First-principles data

Mo3S2Se4, nanosheet
functional: DFT-r2SCAN
remark: doubtful
CBM depth below vacuum: 3.9 eV

Pb3Sn2Se5 (lead tin selenide) in #166, (11-20) surface, 8.5 Å film
functional: DFT-r2SCAN
CBM depth below vacuum: 3.5 eV

Rb3BAs2 in #15, (110) surface, 6.5 Å film
functional: DFT-r2SCAN
CBM depth below vacuum: 1.3 eV

Ge3N4, (0001)-oriented film, about 8 Å thick
functional: DFT (LDA)
CBM depth below vacuum: 5.5 eV

Ti2HgBr4 in C2/m, (010) surface, 8.6 Å film
functional: DFT-r2SCAN
CBM depth below vacuum: 4.1 eV

Sr2MgSb2 (strontium magnesium antimonide) in #36, (010) surface, 8.8 Å film
functional: TASK
CBM depth below vacuum: 1.0 eV

Na4SnSe4 (sodium tin selenide) in #114, (001) surface, 3.6 Å film
functional: DFT-HSE06
CBM depth below vacuum: 3.4 eV

KNaZnSe2 (potassium sodium zinc selenide) in #15, (001) surface, 10.8 Å film
functional: HSE12s
CBM depth below vacuum: 2.4 eV

M'-GdTaO4, (010) surface, 5.5 Å film
functional: DFT-PBEsol
CBM depth below vacuum: 4.0 eV

Cd5Se4Te in #82, (100) surface, 4.9 Å film
functional: DFT (LDA)
CBM depth below vacuum: 4.4 eV

PbO2 (lead oxide), (110)-oriented film, about 9 Å thick
functional: DFT-r2SCAN
CBM depth below vacuum: 6.5 eV

In2TeS in #160, nanosheet, 2 layers
functional: r2SCAN+D3(BJ)
remark: doubtful
CBM depth below vacuum: 5.0 eV